Computed values

formula & symmetry & theory & result \\
\hline
NaWO$_{6}$P & P2$_{1}$/c & r²SCAN + SOC & spin splitting ΔE$_{VB}$ 0.00 meV; linear-in-k valence-band spin-splitting parameter 0.00 eV Å; spin-orbit-induced spin splitting in the conduction band 0.00 meV; conduction-band spin-splitting constant α 0.00 eV Å \\
Rb4PdO2 & R-3m & r²SCAN + SOC & spin splitting ΔE$_{VB}$ 0.00 meV; linear-in-k valence-band spin-splitting parameter 0.00 eV Å; spin-orbit-induced spin splitting in the conduction band 0.00 meV; conduction-band spin-splitting constant α 0.00 eV Å \\
C$_{4}$H$_{5}$LiO$_{2}$ & C2/c & r²SCAN + SOC & spin splitting ΔE$_{VB}$ 0.00 meV; linear-in-k valence-band spin-splitting parameter 0.00 eV Å; spin-orbit-induced spin splitting in the conduction band 0.00 meV; conduction-band spin-splitting constant α 0.00 eV Å \\
CsAl3P6O20 & Aea2 & r²SCAN + SOC & spin splitting ΔE$_{VB}$ 0.00 meV; spin-orbit-induced spin splitting in the conduction band 0.00 meV \\
LiCs$_{2}$GeBr$_{5}$ & Cmc2$_{1}$ & r²SCAN + SOC & spin splitting ΔE$_{VB}$ 9 meV; spin-orbit-induced spin splitting in the conduction band 0.00 meV \\
SrLaAgTe3 & P21/m & r²SCAN + SOC & spin splitting ΔE$_{VB}$ 0.00 meV; linear-in-k valence-band spin-splitting parameter 0.00 eV Å; spin-orbit-induced spin splitting in the conduction band 0.00 meV; conduction-band spin-splitting constant α 0.00 eV Å \\
C$_{26}$H$_{32}$N$_{2}$O$_{2}$ & P1 & r²SCAN + SOC & spin splitting ΔE$_{VB}$ 0.00 meV; spin-orbit-induced spin splitting in the conduction band 0.00 meV \\
VBi$_{25}$O$_{40}$ & C2 & r²SCAN + SOC & spin splitting ΔE$_{VB}$ 6 meV; spin-orbit-induced spin splitting in the conduction band 150 meV; conduction-band spin-splitting constant α 0.60 eV Å \\
K$_{2}$GeP$_{2}$ & Ibam & r²SCAN + SOC & spin splitting ΔE$_{VB}$ 0.00 meV; linear-in-k valence-band spin-splitting parameter 0.00 eV Å; spin-orbit-induced spin splitting in the conduction band 0.00 meV; conduction-band spin-splitting constant α 0.00 eV Å \\
C13H16I2N4O & P-1 & r²SCAN + SOC & spin splitting ΔE$_{VB}$ 0.00 meV; linear-in-k valence-band spin-splitting parameter 0.00 eV Å; spin-orbit-induced spin splitting in the conduction band 0.00 meV; conduction-band spin-splitting constant α 0.00 eV Å \\
CdI2-type silicon(IV) sulfide & P$\bar{3}$m1 & r²SCAN + SOC & spin splitting ΔE$_{VB}$ 0.00 meV; linear-in-k valence-band spin-splitting parameter 0.00 eV Å; spin-orbit-induced spin splitting in the conduction band 0.00 meV; conduction-band spin-splitting constant α 0.00 eV Å \\
Rb$_{3}$AsF$_{6}$Cl$_{2}$ & C2/m & r²SCAN + SOC & spin splitting ΔE$_{VB}$ 0.00 meV; linear-in-k valence-band spin-splitting parameter 0.00 eV Å; spin-orbit-induced spin splitting in the conduction band 0.00 meV; conduction-band spin-splitting constant α 0.00 eV Å \\
lutetium sesquisulfide (Lu$_{2}$S$_{3}$) & Pnma & r²SCAN + SOC & spin splitting ΔE$_{VB}$ 0.00 meV; linear-in-k valence-band spin-splitting parameter 0.00 eV Å; spin-orbit-induced spin splitting in the conduction band 0.00 meV; conduction-band spin-splitting constant α 0.00 eV Å \\
Tl$_{4}$RbI$_{5}$ & Immm & r²SCAN + SOC & spin splitting ΔE$_{VB}$ 0.00 meV; linear-in-k valence-band spin-splitting parameter 0.00 eV Å; spin-orbit-induced spin splitting in the conduction band 0.00 meV; conduction-band spin-splitting constant α 0.00 eV Å \\
C$_{2}$HO$_{2}$Br$_{3}$ & C2/c & r²SCAN + SOC & spin splitting ΔE$_{VB}$ 0.00 meV; linear-in-k valence-band spin-splitting parameter 0.00 eV Å; spin-orbit-induced spin splitting in the conduction band 0.00 meV; conduction-band spin-splitting constant α 0.00 eV Å \\
Cs$_{2}$TeOF$_{4}$ & Cmcm & r²SCAN + SOC & spin splitting ΔE$_{VB}$ 0.00 meV; linear-in-k valence-band spin-splitting parameter 0.00 eV Å; spin-orbit-induced spin splitting in the conduction band 0.00 meV; conduction-band spin-splitting constant α 0.00 eV Å \\